First-principles data

crystal & space group & theory & result & experiment \\
\hline
Ti$_3$VC$_4$ & Pm$\bar{3}$m & DFT (r2SCAN) & density 5.14 g/cm3; signed distance to the hull of all other phases (positive above) 26 meV per atom; cohesive energy per atom 7.01 eV/atom; total density of states (TDOS) at E$_F$ 0.29 per eV per atom & - \\
GeBrCl & Pmn21 & rev-vdW-DF2 & density 3.70 g/cm3; signed distance to the hull of all other phases (positive above) 32 meV per atom & - \\
CePt2Sn2 & P4/nmm & DFT (r2SCAN) & density 11.33 g/cm3; signed distance to the hull of all other phases (positive above) 23 meV per atom; cohesive energy per atom 5.28 eV/atom; total density of states (TDOS) at E$_F$ 0.57 per eV per atom & - \\
RbMo2Br4Cl3 & P2/c & r²SCAN+rVV10 & density 4.28 g/cm3; signed distance to the hull of all other phases (positive above) 26 meV per atom; cohesive energy per atom 3.49 eV/atom & - \\
CsAlBr4 & I41/a & r²SCAN+rVV10 & density 3.51 g/cm3; signed distance to the hull of all other phases (positive above) 36 meV per atom; cohesive energy per atom 3.34 eV/atom & - \\
GdPt$_2$In & P6$_3$/mmc & DFT (r2SCAN) & density 13.42 g/cm3; signed distance to the hull of all other phases (positive above) -26 meV per atom; cohesive energy per atom 5.48 eV/atom; total density of states (TDOS) at E$_F$ 0.48 per eV per atom & - \\
Li$_4$Fe$_3$RuO$_8$ & R$\bar{3}$m & r²SCAN+U & density 4.82 g/cm3; signed distance to the hull of all other phases (positive above) 42 meV per atom; total density of states (TDOS) at E$_F$ 0.19 per eV per atom & - \\
MnSe & Cc & DFT (r2SCAN) & density 4.35 g/cm3; signed distance to the hull of all other phases (positive above) 82 meV per atom; cohesive energy per atom 3.74 eV/atom & MnSe (Fm-3m): density = 5.55 g/cm³ (288 K), cohesive energy = 680 kJ/mol (heats of formation) \\
K$_3$LiIrO$_4$ & C2/m & DFT (r2SCAN) & density 4.02 g/cm3; signed distance to the hull of all other phases (positive above) 105 meV per atom; cohesive energy per atom 3.92 eV/atom & - \\
HF & Cmcm & r²SCAN+rVV10 & density 2.00 g/cm3; signed distance to the hull of all other phases (positive above) 46 meV per atom; cohesive energy per atom 3.24 eV/atom & density = 1.663 g/cm³ (orthorhombic, 148 K) \\
NbSiSe$_2$Br$_6$ & P1 & r²SCAN+D4 & density 4.06 g/cm3; signed distance to the hull of all other phases (positive above) 35 meV per atom & - \\
TlFe2Se2 & C2/m & r²SCAN+rVV10 & density 7.50 g/cm3; signed distance to the hull of all other phases (positive above) 53 meV per atom; cohesive energy per atom 3.85 eV/atom & - \\
KAlH4 & I41/a & DFT (r2SCAN) & density 1.29 g/cm3; cohesive energy per atom 2.57 eV/atom & KAlH4 (Pnma): density = 1.24 g/cm³ \\
Ti3Mo2S2 & I4/mmm & DFT (r2SCAN) & density 5.80 g/cm3; cohesive energy per atom 5.29 eV/atom; total density of states (TDOS) at E$_F$ 0.771 per eV per atom & - \\
K$_2$CoI$_3$Br$_2$ & P$\bar{4}$ & r²SCAN+U & density 3.21 g/cm3; signed distance to the hull of all other phases (positive above) 55 meV per atom & - \\
MoNiAs$_2$ & P6$_3$/mmc & DFT (r2SCAN) & density 8.34 g/cm3; signed distance to the hull of all other phases (positive above) -15 meV per atom; cohesive energy per atom 4.32 eV/atom; total density of states (TDOS) at E$_F$ 0.32 per eV per atom & - \\